We ran optB88-vdW on Mg3AlB8 [P6/mmm] and found that its near-Fermi-level density of states (DOS, window half-width ≈ 0.4 eV) is 0.185 states/eV per atom.